Calculated properties

Q: What does hybrid DFT (HSE06) give for monoclinic WTeO$_{5}$ (space group P2$_{1}$, #4)?
A: The calculated E$_{g}$ (direct) is 3.60 eV.